DFT results

BaMgAsH in P3m1, No. 156
functional: optB88-vdW
E_f: -1.02 eV per atom

Ba4SbTe2Br in I4/mmm, No. 139
functional: DD-r2SCANH
theoretical minimum direct band gap: 1.708 eV